Computed values

| Formula | Space group | System | Theory | Remark | Result |
|---|---|---|---|---|---|
| AlGa$_{3}$N$_{4}$ | P$\bar{4}$3m, cubic | oxygen substituting for nitrogen, in the growth that favours it most | r2SCAN with HSE06 band edges | - | formation energy with Fermi level in mid gap 0.26 eV |
| wurtzite GaN | - | manganese substituting for gallium next to silicon substituting for gallium | r2SCAN meta-GGA | - | binding energy (positive if they attract) (Mn_Ga(+1) + Si_Ga(+1) → Mn_Ga–Si_Ga(+2)) -0.28 eV; binding energy (positive if they attract) (Mn_Ga(0) + Si_Ga(+1) → Mn_Ga–Si_Ga(+1)) 0.18 eV; binding energy (positive if they attract) (Mn_Ga(-1) + Si_Ga(+1) → Mn_Ga–Si_Ga(0)) 0.58 eV |
| BOS | P1 | (01-1) surface, ending in O over O and 2 B, from the bulk band edges | HSE06 hybrid DFT | - | ionization potential 6.4 eV |
| HfSeS | C2/m, monoclinic | - | r2SCAN+rVV10 | - | exfoliation energy 15.8 meV/Å²; exfoliation energy 62 meV/atom; exfoliation energy from a better stacking 17.7 meV/Å² |
| ScCuSrTe$_{2}$S(001) | Cmcm, orthorhombic | terminated by half a layer of SrCuS, with Te beneath, from the bulk band edges | HSE06 hybrid DFT | - | ionization potential 4.4 eV |
| WBaTeO$_{5}$F$_{2}$ | P2$_{1}$/c, monoclinic | fluorine vacancy, site 4e at 0.42 0.03 0.6, in the growth that favours it most | r2SCAN with HSE06 band edges | further charges may be stable | formation energy with Fermi level at valence band top (charge +1) -1.69 eV; formation energy with Fermi level at valence band top (charge 0) 1.66 eV |
| Sn$_{2}$Mg$_{2}$AsP$_{3}$(001) | C2, monoclinic | terminated by half a layer of As, with Mg beneath | r2SCAN+rVV10 | - | filled surface states above valence top 0.10 eV; empty surface states below conduction bottom 0.23 eV; tensile surface stress averaged over directions 2.1 N/m |
| IrNb$_{2}$Ta(001) | P4$_{2}$/mmc, tetragonal | Nb$_{2}$Ir-terminated, with Ta beneath and, on the other side, Ta-terminated, with Nb$_{2}$Ir beneath | r2SCAN meta-GGA | - | mean surface energy 2.89 J/m²; mean tensile surface stress averaged over directions 3.6 N/m |